DFT results

Sr3SnN (Cmmm, orthorhombic)
functional: r2SCAN+rVV10
resistivity times mean free path along worst axis: 200 ×10⁻¹⁶ Ω m²

CoP (Cmc21, orthorhombic)
functional: DFT (r2SCAN)
resistivity times mean free path along worst axis: 57.0 ×10⁻¹⁶ Ω m²